Crystal & Space group & Case & Theory & Surface formation energy [J/m^2] \\
\hline
Zr$_3$Sn & #221 & (111) facet, 15.3 Å thick & DFT (PBEsol) & 1.5 \\